r²SCAN gives As on the Sb site (site 2 of 3) in Y₆Sb₅Se in C2/m (substituted fraction x = 1/15) a ΔE_sub of -0.74 eV.
LDA predicts that ScMnGe(100) in P4/nmm (9.5 Å thick film) (remark: doubtful: it includes the strain energy of another functional's geometry) has an E_surf of 2.06 J/m².
r²SCAN+rVV10 predicts that N on the O site (5-fold site) in Ba₂CuWO₆ in I4/mmm (substituted fraction x = 1/24) has a total spin moment per cell of 5 Bohr magnetons and a maximum site-projected spin moment of 0.804 Bohr magnetons.
r²SCAN+rVV10 predicts that TaRuCoZn in F4̄3m has a calculated energy band gap of 0.00 eV.
r²SCAN-L gives AgOF(010) in C2/m (9.6 Å thick film) a calculated lowest direct bandgap of 0.351 eV.
r²SCAN predicts that Re on the In site in InGaZnO₄ in R3m (substituted fraction x = 1/4) has a lattice constant a of 3.322 Å, a cell parameter along the c axis of 25.77 Å, an average distance from the impurity site to the 6 nearest atoms of 2.071 Å and a volumetric strain based on volume per atom of 0.042 %.
MVS gives Ag on the As site (6-fold site) in monoclinic As₂Te₃ (substituted fraction x = 1/12) a calculated maximum gap around the Fermi energy of 0.669 eV and a calculated highest occupied to lowest unoccupied eigenvalue gap of 0.000 eV. When undoped As2Te3 (C2/m) is measured, the band gap is 1.0 eV (298 K).
LDA predicts that NbPd(100) in C2/m (18.1 Å thick film) has a calculated energy band gap of 0.00 eV.
r²SCAN predicts that BaRuV₂O₈(101̄0) in P3̄m1 (14.3 Å thick film) has a mean NN distance of 1.786 Å, a separation of the film's two opposite outermost atomic planes of 12.49 Å and a min. internuclear distance of 1.628 Å.
optPBE-vdW gives the (11-20) surface of RuCo3 in P-6m2 (6.4 Å film) a work function Φ of 4.67 eV.
r²SCAN gives NbIr₄Al₅ in P4/mmm a ΔH_f of -0.91 eV/atom.
r²SCAN+SOC predicts that N on the S site in famatinite Cu₃SbS₄ (25% N-doped) has an electronic DOS in a window of about ±0.4 eV centered on the Fermi energy of 0.501 states/eV per atom.
HSE06 predicts that a neutral Ag vacancy (site 1 of 3) in Ag₅Al₃ in C2/m (supercell of 24 atoms, under silver-rich conditions) (remark: doubtful: it includes the strain energy of another functional's geometry) has a formation energy E_f of 0.61 eV.
PBEsol gives the (100) surface of MgAg2TiS4 in I-4 (8.5 Å film) an ionization potential of 6.10 eV.
HSE06+D3(BJ) gives a sheet of Hf2TaSe4Te2 in C2/m (1 layer) (remark: doubtful) a work function Φ of 4.79 eV.
SG4 predicts that PbSnSe₃ in C2 has an electronic DOS in a window of about ±0.4 eV centered on the Fermi energy of 0.255 states/eV per atom.